* BaCaBiBr in R-3m, -4.5% uniaxial deformation along [1-100], cell otherwise fixed: LDA (VWN) (remark: doubtful) average electron effective mass 0.65 m_0
* Cs2InBiI6 in R3: r2SCAN average electron effective mass 0.13 m_0
* Mg2CdZnS4 in P1: r2SCAN average electron effective mass 0.22 m_0
* AlB4N5 in I-4, -1.5% [001] uniaxial strain: TASK (remark: doubtful) average electron effective mass 0.44 m_0
* Cs2AuH5 in I4mm, under biaxial strain of -3% in the (001) plane, other dimensions fixed: MS2 average electron effective mass 0.73 m_0
* C14H8O2 in P21/c: rVV10 (remark: doubtful) average electron effective mass 2.83 m_0
* KLiZn3O4 in Cm, +1.5% biaxial strain in the (001) plane, other dimensions held: LDA average electron effective mass 0.28 m_0
* MgTl2CdF6 in P4/mmm, at p = 6 GPa: GAM average electron effective mass 0.48 m_0